At the r2SCAN+rVV10 level, AlMe adsorbed on α-cristobalite SiO2(101) with 4.9 single silanols per nm² (coverage 0.61 per nm², intact) shows a net Bader charge on the adsorbate of 0.27 e and a vacuum level shift on adsorption of 0.19 eV.
According to DFT-PBEsol, rutile TiO₂ with 2 Ti replaced by La and 1 by W in a supercell of 8 formula units (lowest arrangement found, stress-free, space group P1, the ideal rutile cell's axes a ≤ b) (remark: not checked against measurements; the rutile cell is partly reconstructed; undoped rutile TiO2 comes out much too soft; includes local shifts around the defects) has a mean polar displacement of Ti along a of 0.057 Å, a mean polar displacement of Ti along b of 0.077 Å, a mean polar displacement of Ti along c of 0.233 Å and an ionic polarization from formal charges of 30.7 μC/cm².
At the r2SCAN + Boltzmann transport with a constant mean free path level, CsCl-type LiPd (Pm-3m) (r2SCAN structure) (remark: not checked against measurements) shows a transverse orbital magnetoresistance Δρ/ρ (averaged over three axes, with field times mean free path at 100 T nm) of 0.22 %, a transverse orbital magnetoresistance Δρ/ρ (averaged over three axes, with field times mean free path at 1000 T nm) of 4.1 %, a longitudinal orbital magnetoresistance Δρ/ρ (averaged over three axes, with field times mean free path at 100 T nm) of 0.023 % and a longitudinal orbital magnetoresistance Δρ/ρ (averaged over three axes, with field times mean free path at 1000 T nm) of 0.65 %.
At the ωB97X-D3(BJ) level, the transition state of the gas-phase reaction Hf(CH3)2Cp2 + Si(NH2)4 → Hf(NHSi(NH2)3)(CH3)Cp2 + CH4 (singlet path; second reactant: a molecular model of an amino group; surface modeled: silicon nitride) shows a H-C distance (forming bond) of 1.42 Å and a H-C Mayer bond order (forming bond) of 0.45.
According to rev-vdW-DF2//r2SCAN+rVV10, the reaction O-[C4H12NSi]* + Hf(NMe2)4 → O-Hf(NMe2)3* + [C4H12NSi]NMe2 (Hf(NMe2)4 = tetrakis(dimethylamido)hafnium) at a full inhibitor layer of bis(dimethylamino)dimethylsilane (bound by SiMe2(NMe2)2 + H* → SiC4H12N* + C2H7N; 1.7 per nm²), less one molecule per cell, on amorphous HfO₂ with 6.7 OH/nm² (1.19 nm² cell) (remark: not checked against measurements; one patch of a glass that a learned potential made; other bonds change too; the separated products may be too high) has a reaction energy (from the separated reactants to the separated products) of -0.20 eV.
At the r2SCAN-D4/SMD//B3LYP-D4 with no outer waters level, the aqueous conversion of [Zn(SO4)(OH)(H2O)4]⁻ (octahedral, singlet, ligand bound by 1 sulfuryl O) to [Zn(SO4)(OH)(H2O)3]⁻ (trigonal bipyramidal, singlet, ligand bound by 1 sulfuryl O) (balanced by liquid water; ligand, in any protonation state: sulfate) (remark: not checked against measurements) shows a standard Gibbs energy change at 25 °C of -8.2 kJ/mol.
At the rev-vdW-DF2 level, the reaction CH₃C(O)CHC(CH₂)O* + O* → CH₂C(O)CHC(CH₂)O* + OH* on the Ru(10-15) surface shows a C-H distance in the transition state (breaking bond) of 1.49 Å, a H-O distance in the transition state (forming bond) of 1.25 Å, a magnitude of the transition state's imaginary frequency (rigid slab) of 1636 cm-1, a net Bader charge on the adsorbate in the transition state of -1.73 e and a zero-point correction to the forward barrier of -0.15 eV.
According to r2SCAN+rVV10, the reaction MoCl5 → MoCl4* + Cl* at a full inhibitor layer of methanesulfonic acid (bound by MeSO3H → CH3SO3* + ½ H2; 5.9 per nm²), less one molecule per cell, on clean Mo(110) (1.54 nm² cell) (remark: an unconfirmed saddle; the reference layer relaxed to a lower form) has a Bader charge of the reacting Cl atom at the transition state of -0.58 e.
According to DFT-r2SCAN, an O atom (bonded to 4 In; 3.52 Å from the defect) at an O vacancy (charge +2; the missing O was bonded to 3 In and 1 Ga; nearest metals Ga at 2.1 Å, In at 2.2 Å, In at 2.6 Å, In at 2.6 Å and Ga at 3.3 Å) in amorphous ternary oxide containing indium and gallium in a mole ratio of 2 to 1 (remark: not checked against measurements; a learned potential made the glass; without the cell's charged background, about 0.2 eV higher per unit of positive charge; with the core hole its sign may differ) has an initial-state O 1s binding-energy shift (relative to its element's mean in the defect-free film) of -0.63 eV and an initial-state O 1s binding-energy shift (relative to the same atom without the defect) of -0.04 eV.
According to ωB97M-V//ωB97X-D3(BJ), the gas-phase dissociative electron attachment e⁻ + GaMe2(hfac) → GaMe(hfac) + CH3⁻ (hfac: hexafluoroacetylacetonato) (remark: not checked against measurements) has a thermochemical threshold energy at 0 K of 2.95 eV.
According to rev-vdW-DF2//r2SCAN+rVV10, the reaction N-H* + Ru(dmpd)2 → N-Ru(dmpd)* + Hdmpd (Ru(dmpd)2 = bis(2,4-dimethylpentadienyl)ruthenium) on amorphous Si3N4 with 4.3 NH2 and 4.3 NH per nm² (1.16 nm² cell) (remark: not checked against measurements; its edge-sharing tetrahedra may be unusually reactive; one patch of a glass that a learned potential made; the slab has a lower form) has a reaction energy (from the separated reactants to the adsorbed products) of -0.08 eV, a reaction energy (from the separated reactants to the separated products) of 1.27 eV, a reaction energy (from the separated reactants to the separated products, with the surface annealed) of 1.15 eV and a desorption energy of the gaseous product of 1.35 eV.
According to r2SCAN-D4//PBE0-D3(BJ), the gas-phase reaction [LiI]2 → 2 LiI has a dissociation enthalpy at 298 K of 183.0 kJ/mol.